Calculated properties

Br/Cu(110) with 2.8 Br atoms nm⁻² adsorbed on the originally clean surface (0.72 nm² cell) was studied in r2SCAN+rVV10 (remark: from a provisional projection), where its average Br–Cu ICOHP of added Br bonded to 2 Cu equals -1.76 eV and its mean ICOBI per Br–Cu bond, added Br with 2 Cu neighbours equals 0.27.